{"formula": "BaSr2(PO4)2", "sg": "R-3m", "xc": "DFT (r2SCAN)", "ΔE_f [eV atom⁻¹]": -3.1}
{"formula": "CsRb2IrF6", "sg": "Pmmn", "xc": "DFT (r2SCAN)", "calculated smallest direct band-gap energy E_g,dir [eV]": 2.98, "bandgap calculated with spin–orbit coupling (SOC) [eV]": 2.54}
{"formula": "C3H6CdO6", "sg": "C2/c", "xc": "r2SCAN+rVV10 shifted to the HSE06 gap", "direct-transition absorption onset at α = 1 × 10⁴ cm⁻¹ [eV]": 6.22, "calculated absorption edge offset above E_g [eV]": 0.19, "direct-transition absorption onset at α = 10 × 10⁴ cm⁻¹ [eV]": 6.81, "linear absorption coefficient (direct transitions, 589 nm) [per μm]": 0.00, "theoretical maximum power conversion efficiency of a 0.5 μm thick solar cell from direct absorption [%]": 0.0}
{"formula": "La4P2TeS", "sg": "P2/m", "xc": "r2SCAN+rVV10", "reflectivity for light of wavelength 450 nm [%]": 27, "reflectivity for light of wavelength 550 nm [%]": 25, "reflectivity for light of wavelength 633 nm [%]": 16, "reflectivity for light of wavelength 650 nm [%]": 15}
{"formula": "Y2ScCu", "sg": "Pnma", "xc": "DFT (r2SCAN)", "plasma energy ħω_p [eV]": 1.12, "Fermi-surface rms average of v_F [×10⁵ m/s]": 1.71, "λ × ρ_0 [×10⁻¹⁶ Ω m²]": 72.7, "lowest plasma frequency ω_p [eV]": 0.98, "largest principal value of ω_p [eV]": 1.29, "electrical resistivity times electron mean free path (ρ·λ) for transport along the best axis [×10⁻¹⁶ Ω m²]": 54.1}
{"formula": "Ca4SiAs", "sg": "P4/mmm", "xc": "DFT (r2SCAN)", "interband ε_2 at 0.5 eV": 0.21, "interband ε_2 at 0.75 eV": 0.06, "interband ε_2 at 1 eV": 0.04, "interband ε_2 at 1.25 eV": 0.07, "interband ε_2 at 1.5 eV": 2.1, "interband ε_2 at 2 eV": 4.3}
{"formula": "As2Se3 (diarsenic triselenide)", "sg": "R-3m", "xc": "r2SCAN+rVV10", "bulk elastic modulus [GPa]": 40, "lab value": "As2Se3 (amorphous): bulk modulus = 14.37 GPa (298 K, adiabatic)"}
{"formula": "TlTa3O6(SeO3)2", "sg": "P-3m1", "xc": "DFT (r2SCAN)", "avg. Bader vol. (Tl) [Å3]": 31.6, "avg. Bader vol. (Ta) [Å3]": 9.1, "avg. Bader vol. (Se) [Å3]": 14.6, "avg. Bader vol. (O) [Å3]": 15.3}